DFT results

With HSE06, we obtain for CuLuSrTe3 [Pnma, No. 62] a magnetic moment per atom of 0.00 μ_B/atom.